r2SCAN+SOC predicts that FeCoNi2 (P4/mmm) (+1% biaxial strain in the (001) plane) has a magnetization M of 1.5 Bohr magnetons per atom.
When InN (F-43m) is measured, the band gap is 0.61 eV (zincblende, direct). r2SCANh predicts that zinc-blende InN has a calculated minimum direct band gap of 0.421 eV.